Compound; Symmetry; Method; Formation energy per atom [eV atom⁻¹]
NiPt2Zn3; P-3m1; DFT-r2SCAN; -0.5
iron nickel platinum nitride (Fe2NiPtN); P4/mmm, tetragonal; DFT-r2SCAN; -0.2
lanthanum platinum arsenide (La5Pt2As); I4/mcm, tetragonal; DFT-r2SCAN; -1.1
rubidium lanthanum cadmium oxide (RbLaCdO3); P21/m, monoclinic; DFT-r2SCAN; -2.2